Crystal & Symmetry & Case & Functional & Remark & Result \\
\hline
a-Ga-Zn-O (cation ratio Ga:Zn = 1:5) & - & O atom (bonded to 1 Ga and 2 Zn; 3.21 Å from the defect) at interstitial H (charge -1; as a hydroxyl; nearest metals Ga at 2.2 Å, Ga at 2.5 Å, Zn at 2.6 Å, Zn at 2.6 Å and Zn at 2.9 Å) & DFT (r2SCAN) & not checked against measurements; a learned potential made the glass; it may ionize in a larger cell; metals trap two of the electrons, and in HSE06 such forms are almost never as stable as charge +1; without the cell's charged background, about 0.2 eV higher per unit of positive charge; with the core hole its sign may differ & initial-state O 1s binding-energy shift (relative to its element's mean in the defect-free film) -0.45 eV; initial-state O 1s binding-energy shift (relative to the same atom without the defect) -0.20 eV \\
4H-silicon carbide & - & $\mathrm{As_{Si}}$-$\mathrm{F_{C}}$ pair, 4H polytype, charge +1, spin 1/2, on the hexagonal site of Si and the quasi-cubic site of C, about C1 symmetry, nucleus: Si with 4 C at 1.88 to 1.90 Å, 3.11 Å from the atom with the most spin & r²SCAN on HSE06 geometries & the isotropic part lacks core polarization & isotropic ²⁹Si hyperfine coupling a -28.5 MHz; axial ²⁹Si hyperfine coupling b (A∥ = a + 2b) -1.94 MHz \\
aqueous [Ce(H3SiO4)2(H2O)6]²⁺ & - & dodecahedral, singlet, ligand bound by 2 O, protonated at O ×6; ligand, in any protonation state: silicate & ωB97M-V/SMD//B3LYP-D4 with no outer waters & - & HOMO energy -11.295 eV; LUMO energy (may be a diffuse state) -1.989 eV; continuum solvation energy -1049.4 kJ/mol; dipole moment (about the center of mass) 30.29 D \\
ordered Hf$_{0.5}$Zr$_{0.5}$O$_2$ & Cmmm, No. 65 & $\mathrm{Se_{O}}$, at the 4j Wyckoff position with 2 Hf and 1 Zr nearest neighbors at an average distance of 2.10 Å & r²SCAN with HSE06 band edges & an unsure finite-size correction; such peaks were too low in GaN & emission peak if radiative (electron capture at charge +6) 1.22 eV \\
(0001) face of hexagonal La$_2$O$_3$, initially bare, after each of 5.8 O per nm² is replaced by 2 Br & - & lateral cell area of 1.20 nm² & r²SCAN+rVV10 & a rebuilt layer, which a real surface needn't reach & number of broken back bonds in the cell 15 \\
gas-phase dissociative electron attachment e⁻ + FeCpMe(CO)2 → FeCp(CO)2⁻ + CH3 & - & - & ωB97M-V//ωB97X-D3(BJ) & not checked against measurements; the double hybrid and the other functionals disagree & thermochemical threshold energy at 0 K 0.79 eV \\
a-In-Ga-O (cation ratio In:Ga = 1:5) & - & Ga atom (bonded to 6 O; to 5 O without the defect; 2.57 Å from the defect) at an O vacancy (charge +2; the missing O was bonded to 1 In and 2 Ga; nearest metals In at 1.9 Å, Ga at 2.0 Å, Ga at 2.6 Å, Ga at 2.7 Å and In at 3.3 Å) & HSE06 on r²SCAN geometries & such values missed their lab check; a learned potential made the glass; includes a lasting rearrangement of the glass & quadrupole coupling C_Q of ⁷¹Ga -11.7 MHz \\
adsorbed Si atom on the Nb(110) surface & - & 1.6 × 10¹⁴ Si atoms/cm², lowest-energy position & RPBE on rescaled rev-vdW-DF2 geometries & the same calculation in rev-vdW-DF2 missed its lab check on pure metals & adsorption energy (Si taken from solid Si, negative if exothermic) -0.46 eV \\